Computed values

Formula; Case; Functional; Density of states N(E) averaged over approximately EF ± 0.2 eV [states/eV per atom]; Spin polarisation in the vicinity of the Fermi level [%]; Highest spin magnetic moment among all atomic sites [Bohr magnetons]
(10-10)-oriented L11 CuNi surface; film thickness 5.7 Å; DFT-r2SCAN; 0.816; -62.44; 0.749